DFT results

Formula  Symmetry  Case  Functional  Remark  Result
Ti-Pt-Au-Cu compound TiPtAuCu  I4̄m2  (100) surface, 5.8 Å thick film  r2SCAN+SOC  doubtful: it includes the strain energy of another functional's geometry  E_surf 1.98 J/m^2
LaPd4In2  I4/mmm  (101) surface, 13.1 Å film  optB86b-vdW  -  average DOS within approximately ±0.2 eV of the Fermi level 0.492 states/eV per atom
Ba₃Mn₃Zn₃Se₈S  P1  middle impurity pair  HSE  not the ground state  computed widest gap in the density of states around E_F 2.113 eV; computed energy gap between occupied and unoccupied states 2.113 eV; net μ_spin per cell 30 μB; maximum spin magnetic moment on a single atom 4.671 μB; pair interaction energy E_int (negative values indicate attraction) -0.006 eV
Zn2ZrF8  C2/m  -  optB86b-vdW  doubtful: it includes the strain energy of another functional's geometry  E_form -3.01 eV/atom
InGaPSb  I2₁2₁2₁  neutral P antisite on the Ga site, 32-atom supercell, referenced to the pure elements  GGA-PBEsol  -  defect formation energy 1.90 eV
scandium ruthenium germanide ScRu₂Ge₂  I4/mmm  -  r2SCAN+rVV10  -  E_form -0.55 eV/atom
Ti₂GeO₆  P4₂/mnm  Sb on the Ti site, 1-in-8 replacement  PET-OMat-S (machine-learned potential)  -  ΔE_sub 4.98 eV
lanthanum titanium aluminum germanide LaTiAlGe₂  I4̄m2  (100) surface, 4.1 Å thick film  r²SCAN  -  ionisation energy 4.47 eV
Co-Ni-Cu compound CoNiCu  P4/nmm  -  GGA-PBEsol  -  average DOS within approximately ±0.2 eV of the Fermi level 0.884 states/eV per atom; spin polarization ratio near the Fermi energy -62.17 %; Voigt–Reuss–Hill shear modulus 89.70 GPa; Hill Young's modulus E_H 235.6 GPa; elastic stiffness constant C11 365.2 GPa; elastic stiffness constant C12 88.97 GPa
Ti-Al compound Ti₈Al  I4/mmm  Ta on the Ti site (next to 2 Al and 10 Ti), 1-in-24 replacement  HSE  -  average DOS within approximately ±0.4 eV of the Fermi level 0.744 states/eV per atom
Cr-Cu compound CrCu₇  Fm3̄m  Mn on the Cr site, 1-in-4 replacement  GGA-PBEsol  -  average DOS within approximately ±0.4 eV of the Fermi level 0.393 states/eV per atom; spin polarization ratio near the Fermi energy -10.11 %; net μ_spin per cell 15.89 μB; maximum spin magnetic moment on a single atom 3.599 μB
InAl₂N₂P  Cm  neutral P vacancy (next to 4 Al), 36-atom host supercell  r²SCAN  -  net μ_spin per cell 1 μB; maximum spin magnetic moment on a single atom 0.104 μB